DFT results

| Compound | Space group | Case | Theory | Result |
|---|---|---|---|---|
| tetragonal Hf$_2$Zr$_3$TaCu$_2$ | I4mm | - | BEEF-vdW | volume per atom 19.7 Å3/atom |
| orthorhombic HfMoGe | Pnma | under uniaxial strain of +1.5% in the [010] direction, other dimensions fixed | HSE06 | computed VBM–CBM gap 0.00 eV |
| orthorhombic MoS$_3$ | Imma | - | HSE06 | density of states within about 0.4 eV of the Fermi energy 0.493 states/eV per atom |
| SnSi3 | P-3m1 | +3% uniaxial strain along [0001] | GGA-PBEsol | volume per atom 23.7 Å3/atom |
| monoclinic TaBiO$_5$ | C2/c | - | r²SCAN | hole effective mass (harmonic mean over directions) 2.609 m_e |
| rhombohedral ordered Bi$_2$Se$_{0.5}$Te$_{2.5}$ | R-3m | - | r2SCAN+rVV10 | volume per atom 33.9 Å3/atom |
| rhombohedral In$_3$Au$_3$AlAs$_7$ | R3m | fixed In$_3$Ga$_3$AlAs$_7$ cell | HSE06 | computed VBM–CBM gap 0.00 eV |
| orthorhombic Nb$_2$PdSi$_2$ | Immm | - | MS1 | ΔH$_f$ -0.64 eV/atom |
| triclinic MgZnCdSe$_2$Te | P1 | - | PET-OMAD-S (machine-learned potential) | ΔH$_f$ -0.71 eV/atom |
| CoNi2Al3 | P4/mmm | - | PET-OMAD-S (machine-learned potential) | K$_0$ 164 GPa |
| tetragonal TiRhNi$_2$ | I4/mmm | at p = 4.5 GPa | r2SCAN-L | volume per atom 12.3 Å3/atom |
| hexagonal AuZn$_5$ | P-62m | - | LDA | density of states within about 0.2 eV of the Fermi energy 0.165 states/eV per atom |
| Ta2VCo2Cu | C2/m | - | r2SCAN+rVV10 | computed VBM–CBM gap 0.00 eV |
| YScCu2O4 | P-3m1 | - | GGA-PBEsol | volume per atom 13.8 Å3/atom |
| tetragonal GaAl$_2$BN$_4$ | I-42m | at p = 6 GPa | r²SCAN | lowest ω$_{opt}$(Γ) (< 0 if imaginary) 274.8 cm-1; orientation-averaged phonon thermal conductivity at room temperature 91.14 W/(m K); basal-plane (⊥ c) lattice thermal conductivity at room temperature 97.19 W/(m K); c-axis lattice thermal conductivity at room temperature 79.05 W/(m K); isotropic average of the lattice thermal conductivity tensor at room temperature in the absence of isotopic disorder 95.92 W/(m K) |
| monoclinic Hf$_2$TaV$_3$C$_4$ | C2 | - | HISS+SOC | density of states within about 0.4 eV of the Fermi energy 0.256 states/eV per atom; formation energy referenced to the Immm phases of HfV$_2$C$_2$ and HfTa$_2$C$_2$ 29.70 meV atom⁻¹ |